Calculations on a 2D sheet of Mo4TeSeS6 with HSE06@PBE (remark: doubtful) yield an ionization potential of 5.46 eV.
With DFT-r2SCAN, we obtain for the (11-20) surface of rhombohedral SnGe3 (R3m) (H-terminated 4.2 Å slab) an ionization potential of 5.04 eV.
Calculations on the (11-20) surface of wurtzite CuCl (P63mc) (3.7 Å film) with DFT-HSE06 yield an ionization potential of 5.96 eV.
With rev-vdW-DF2, we obtain for a 2D sheet of monoclinic HfZrN2Cl2 (C2/m) (2-layer slab) an ionization potential of 6.82 eV.